DFT results

| Crystal | Symmetry | Functional | Magnetic moment [μB/atom] |
|---|---|---|---|
| CaCoP | P4/nmm | r2SCAN+rVV10 | 0.2 |
| Sr2NiReO6 | I4/m | r2SCAN | 0.3 |